Calculated properties

orthorhombic CoFe2Mn (Pmm2, #25), (110) slab, 7.9 Å film by DFT-PBEsol -> net magnetic moment 2.06 μB/atom